First-principles data

| crystal | space group | functional | result |
|---|---|---|---|
| Sr4SeTe3 | Cmmm | PBEsol | computed band gap 1.6 eV |
| ordered Na0.5Li0.5AgSrS2 | No. 8 | LDA | mean electron mass 0.20 m_e |